Simulation summary

| formula | case | method | remark | result |
|---|---|---|---|---|
| bare, unpassivated NiSi(010) (space group No. 62, Pnma setting, b shortest) | surface Ni atom (bonded to 3 Si, and to Si of the adsorbate; 0.1 Å below the adsorbate-free surface's top heavy atom) beside intact adsorbed SiH2, adsorbed at an areal density of 0.89/nm² | RPBE ΔSCF on r²SCAN+rVV10 geometries | its lab check passed, but had no case like this; the thin slab distorts; the surface is metastable, as it has a lower form; at best metastable, as a reacted form is lower; a bond of the surface opens | core-level Ni 2p3/2 binding-energy shift (relative to the substrate's own line) -0.66 eV |
| clean Mo(110) surface | Ni atom (bonded to 3 C, and to 4 Mo of the surface) of intact adsorbed NiCp2, adsorbed at an areal density of 0.89/nm² | r²SCAN ΔSCF on r²SCAN+rVV10 geometries | not checked against measurements; partly dissociated, with a bond stretched by over 18%; at best metastable, as a reacted form is lower; less sure for a transition metal in a compound | core-level Ni 2p3/2 binding-energy shift (relative to Ni bonded to 4 C in gaseous Ni(CO)4, after adding the adsorbate-free surface's work function) -4.42 eV; initial-state part of the Ni 2p3/2 shift (relative to Ni bonded to 4 C in gaseous Ni(CO)4, after adding the adsorbate-free surface's work function) -1.68 eV; final-state (screening) part of the Ni 2p3/2 shift (relative to Ni bonded to 4 C in gaseous Ni(CO)4, after adding the adsorbate-free surface's work function) -2.74 eV |